Calculated properties

compound  symmetry  case  functional  result
Co5SbTe2  I4/mmm  -  rVV10  mass per unit volume 7.951 g/cm^3; average nearest-neighbor distance ⟨d_NN⟩ 2.541 Å; a-axis length 3.759 Å; length of lattice vector c 19.85 Å; average distance from the Co site to the atoms in its nearest-neighbour shell 2.607 Å
Li5Br4F  R-3m  -  HSE  mass per unit volume 3.456 g/cm^3; average nearest-neighbor distance ⟨d_NN⟩ 2.596 Å; a-axis length 3.725 Å; length of lattice vector c 44.79 Å; mean distance between the bromine site and the 6 closest atoms 2.679 Å
PtNiSi2  Pmc21  -  r²SCAN  mass per unit volume 9.561 g/cm^3; average nearest-neighbor distance ⟨d_NN⟩ 2.316 Å; a-axis length 3.454 Å; b 5.811 Å; length of lattice vector c 5.364 Å; mean distance between the platinum site and the 6 closest atoms 2.510 Å
W2GaC  R3m  -  r²SCAN  mass per unit volume 14.27 g/cm^3; average nearest-neighbor distance ⟨d_NN⟩ 2.279 Å; a-axis length 2.991 Å; length of lattice vector c 20.26 Å; mean distance between the tungsten site and the 3 closest atoms 2.130 Å
Nb3Pd  P4/mmm  -  r²SCAN  mass per unit volume 9.318 g/cm^3; average nearest-neighbor distance ⟨d_NN⟩ 2.815 Å; a-axis length 4.539 Å; length of lattice vector c 3.331 Å; minimum distance from Pd to any other atom 2.815 Å
KAcPb2Se4 (potassium actinium lead selenide)  I4/mmm  -  r²SCAN  mass per unit volume 6.623 g/cm^3; average nearest-neighbor distance ⟨d_NN⟩ 3.118 Å; a-axis length 6.284 Å; length of lattice vector c 12.65 Å; mean distance between the potassium site and the 6 closest atoms 3.178 Å
AuCu2VSe4 (gold copper vanadium selenide)  P-42m  -  r²SCAN  mass per unit volume 6.134 g/cm^3; average nearest-neighbor distance ⟨d_NN⟩ 2.398 Å; a-axis length 5.637 Å; length of lattice vector c 5.887 Å; mean distance between the gold site and the 4 closest atoms 2.571 Å
ordered HfSb0.5As0.5Bi  P4mm  -  r²SCAN  mass per unit volume 10.74 g/cm^3; average nearest-neighbor distance ⟨d_NN⟩ 2.866 Å; average bond length from As to its 5 closest atoms 3.001 Å; average bond length from Sb to its 5 closest atoms 3.001 Å
Mg2Hf5Zr3Zn2  Imm2  -  GGA-PBEsol  mass per unit volume 8.983 g/cm^3; average nearest-neighbor distance ⟨d_NN⟩ 2.974 Å; a-axis length 4.457 Å; b 4.460 Å; length of lattice vector c 25.02 Å; average bond length from Zr to its 12 closest atoms 3.073 Å
HfNb5 intermetallic  Cmmm  -  GGA-PBEsol  mass per unit volume 9.846 g/cm^3; average nearest-neighbor distance ⟨d_NN⟩ 2.827 Å; a-axis length 4.661 Å; b 9.953 Å; length of lattice vector c 4.675 Å; mean distance between the hafnium site and the 8 closest atoms 2.899 Å
ordered Ba0.5Sr1.5MgSb2  Cm  -  r²SCAN  mass per unit volume 4.363 g/cm^3; average nearest-neighbor distance ⟨d_NN⟩ 3.069 Å; a-axis length 17.77 Å; b 4.793 Å; length of lattice vector c 8.366 Å; cell angle beta (conventional cell) 90.47 °
Y2Ni3P4 (yttrium nickel phosphide)  P-4m2  -  r²SCAN  mass per unit volume 5.834 g/cm^3; average nearest-neighbor distance ⟨d_NN⟩ 2.391 Å; a-axis length 3.852 Å; length of lattice vector c 9.167 Å; mean distance between the yttrium site and the 15 closest atoms 3.006 Å
MgZn5Te6  P-31m  -  r²SCAN  mass per unit volume 6.388 g/cm^3; average nearest-neighbor distance ⟨d_NN⟩ 2.878 Å; a-axis length 7.102 Å; length of lattice vector c 6.646 Å; average bond length from Mg to its 6 closest atoms 2.935 Å; average bond length from Zn to its 6 closest atoms 2.884 Å
Na2SrSbF  P4/mmm  -  HSE  mass per unit volume 3.872 g/cm^3; average nearest-neighbor distance ⟨d_NN⟩ 2.629 Å; a-axis length 4.797 Å; length of lattice vector c 5.112 Å; mean distance between the antimony site and the 12 closest atoms 3.468 Å
ordered Hg0.25Zn0.75Se  R3m  -  HSE  mass per unit volume 6.000 g/cm^3; average nearest-neighbor distance ⟨d_NN⟩ 2.488 Å; a-axis length 4.107 Å; length of lattice vector c 40.50 Å; mean distance between the mercury site and the 4 closest atoms 2.625 Å
CsCl-type InPd  -  +0.8% axial strain in the [110] direction  r²SCAN  mass per unit volume 10.52 g/cm^3; average nearest-neighbor distance ⟨d_NN⟩ 2.822 Å; shortest In–neighbor distance in the first coordination shell 2.822 Å; maximum distance from In to its first-shell neighbors 2.839 Å; average Poisson strain -0.302 %
SnHg3SeTe3  P4/mmm  -  r²SCAN  mass per unit volume 8.738 g/cm^3; average nearest-neighbor distance ⟨d_NN⟩ 2.920 Å; a-axis length 4.323 Å; length of lattice vector c 12.02 Å; mean distance between the mercury site and the 6 closest atoms 3.031 Å
Ru3TiC2N2  I4/mmm  -  r²SCAN  mass per unit volume 8.514 g/cm^3; average nearest-neighbor distance ⟨d_NN⟩ 2.121 Å; a-axis length 4.242 Å; length of lattice vector c 8.738 Å; mean distance between the ruthenium site and the 6 closest atoms 2.137 Å
ordered GaAlSTe0.5Se1.5  P1  -  r²SCAN  mass per unit volume 4.045 g/cm^3; average nearest-neighbor distance ⟨d_NN⟩ 2.315 Å; a-axis length 6.659 Å; b 6.796 Å; length of lattice vector c 6.807 Å; average bond length from Se to its 3 closest atoms 2.455 Å
TiVS3Se  P3m1  -  rVV10  mass per unit volume 3.895 g/cm^3; average nearest-neighbor distance ⟨d_NN⟩ 2.434 Å; a-axis length 3.398 Å; length of lattice vector c 11.68 Å; mean distance between the titanium site and the 6 closest atoms 2.435 Å
ScBrI2  C2/m  -  HSE06+D3  mass per unit volume 4.308 g/cm^3; average nearest-neighbor distance ⟨d_NN⟩ 2.766 Å; a-axis length 13.45 Å; b 5.743 Å; length of lattice vector c 7.989 Å; cell angle beta (conventional cell) 108.9 °
K2CuI (potassium copper iodide)  Cmcm  -  r²SCAN  mass per unit volume 2.818 g/cm^3; average nearest-neighbor distance ⟨d_NN⟩ 3.135 Å; a-axis length 5.086 Å; b 27.11 Å; length of lattice vector c 4.592 Å; mean distance between the iodine site and the 6 closest atoms 3.473 Å
PtZn3  I4/mmm  -  r²SCAN  mass per unit volume 11.66 g/cm^3; average nearest-neighbor distance ⟨d_NN⟩ 2.646 Å; a-axis length 3.742 Å; length of lattice vector c 7.958 Å; mean distance between the platinum site and the 12 closest atoms 2.703 Å
AsP3Te6  Pm  -  r2SCAN+D3(BJ)  mass per unit volume 5.702 g/cm^3; a-axis length 6.925 Å; b 3.940 Å; length of lattice vector c 10.14 Å; cell angle beta (conventional cell) 100.9 °